Simulation summary

| Formula | Symmetry | Case | Functional | Remark | Computed bandgap [eV] | expt. |
|---|---|---|---|---|---|---|
| ordered Hf2Ta0.5Nb0.5Se3Te3 | P1, #1 | - | MS0 | - | 0.0 | - |
| HfBr2Cl | Amm2, #38 | - | PBEsol | doubtful: the gap is so narrow that the bands may be crossed or inverted | 0.1 | - |
| AlGa2As3 | C222, #21 | - | M11 | - | 5.5 | - |
| CoFeB2 | Amm2, #38 | +3% biaxial strain in the (100) plane | LDA | - | 0.0 | - |
| R-Nb2O5 | - | +1.5% biaxial strain in the (100) plane | DD-r2SCANH | - | 4.8 | unstrained Nb2O5 (phase not stated): band gap = 3.4 eV (approximate) |
| Sn2AgNi3Sb | Cm, #8 | - | WC | - | 0.0 | - |
| ordered Ba0.5Sr0.5Nb2O6 | P2/m, #10 | - | optB88-vdW | - | 2.6 | Ba0.5Sr0.5Nb2O6 (alloy, P4bm): optical gap = 3.4 eV (indirect, with tail to 2.6 eV, photoelectrolysis quantum efficiency) |
| SnGeSe2 | Pm | -0.75% uniaxial strain along [010] | LDA | - | 0.6 | - |